First-principles data

acac* + NH3* → Hacac* + NH2* on Ru(10-11), Hacac: acetylacetone (enol), acac: acetylacetonate by RPBE//rev-vdW-DF2 (remark: not checked against measurements) -> reaction energy at infinite separation of the adsorbed species 0.45 eV
Cu (111), bare, reaction Ta(NMe2)5 → C10H29N5Ta* + H* (by C-H scission; Ta(NMe2)5 = pentakis(dimethylamido)tantalum) at a full inhibitor layer of acetylacetone (enol) (bound by Hacac → C5H7O2* + ½ H2; 2.7 per nm²), 1.48 nm² supercell by rev-vdW-DF2//r2SCAN+rVV10 (remark: not checked against measurements; a product has no bond to the surface, and might desorb; the inhibitors move aside, over an unknown barrier) -> reaction energy before product desorption, relative to the separated reactants 0.24 eV
elementary step cyclo[C(CH)CCHCHCH]* → cyclo[C(CH)CCCHCH]* + H* over Si-terminated PtSi(011) (lattice parameters b < a < c) by r2SCAN+rVV10//rev-vdW-DF2 (remark: not checked against measurements) -> reaction energy at infinite separation of the adsorbed species 0.50 eV
TiN(111), with a full layer of O in the places of the next N, and H on one O in three, reaction O-H* + MoO2Br2 → O-MoOBr2(OH)*, 0.93 nm² cell by optB88-vdW//r2SCAN+rVV10 (remark: not checked against measurements) -> reaction energy before product desorption, relative to the separated reactants -1.23 eV